DFT results

| crystal | symmetry | system | theory | remark | result | measured |
|---|---|---|---|---|---|---|
| Ca<sub>2</sub>PN<sub>3</sub> | Cmc2<sub>1</sub> | - | HSE06+BSE | - | binding energy E<sub>bind</sub> of the lowest momentum-direct exciton 0.570 eV; optical reflectivity at a wavelength of 589 nm 14.30 %; refractive index at a wavelength of 589 nm 2.216 | - |
| Co<sub>4</sub>Al<sub>4</sub>GaGe | P-3m1 | superlattice, 2/2 stacking | DFT (PBEsol) | - | formation enthalpy -0.42 eV atom⁻¹ | - |
| Sr<sub>2</sub>Fe<sub>2</sub>Bi<sub>2</sub>N | C2/m | - | DFT-LDA | not the ground state; doubtful | volume 20.9 Å³/atom | - |
| HfNiCuAl | P-3m1 | - | vdW-DF-cx | - | mean density of states in a window of roughly ±0.4 eV centred on E<sub>F</sub> 0.475 states/eV per atom | - |
| wolframite-type manganese molybdate | - | - | LDA+U | not the ground state | total magnetic moment per atom 0.83 Bohr magnetons per atom | - |
| Zr<sub>6</sub>CdIn | Pm-3 | superlattice, 1/1 stacking | PET-OMAD-S (machine-learned potential) | - | volume 21.5 Å³/atom | - |
| Hf2Pd2Ni2ZnGa | P-4m2 | 2 + 2 superlattice | DFT (PBEsol) | - | volume 14.7 Å³/atom | - |
| NbSeS | R-3m | superlattice, 4/4 stacking | rev-vdW-DF2 | - | volume 20.8 Å³/atom | - |
| lead diselenide (PbSe<sub>2</sub>) | Pnnm | - | HSE06 hybrid DFT | - | photon energy at which the absorption coefficient reaches 10 μm⁻¹ 1.425 eV; optical reflectivity at a wavelength of 589 nm 26.93 %; refractive index at a wavelength of 589 nm 3.013; Im(ñ) at 589 nm 0.624; refractive index at a wavelength of 193 nm 1.541; Im(ñ) at 193 nm 1.947 | - |
| GeAsSe | C2/m | - | r2SCAN+D3(BJ) | - | crystallographic density D<sub>x</sub> 5.053 g/cm³; mean nearest-neighbour (NN) spacing 2.410 Å; lattice constant a 11.49 Å; b-axis lattice constant 3.840 Å; lattice parameter c 6.764 Å; β (conventional cell) 93.78 ° | GeAsSe (orthorhombic): density 5.03 g/cm³ (calculated from X-ray cell) |
| HfZrNi<sub>2</sub>Cu<sub>2</sub>Al<sub>2</sub> | P-3m1 | superlattice, 2/2 stacking | optB86b-vdW | - | mean density of states in a window of roughly ±0.4 eV centred on E<sub>F</sub> 0.525 states/eV per atom | - |
| MoWBC<sub>2</sub> | Pmm2 | superlattice, 2/2 stacking | r2SCAN meta-GGA | - | volume 9.3 Å³/atom | - |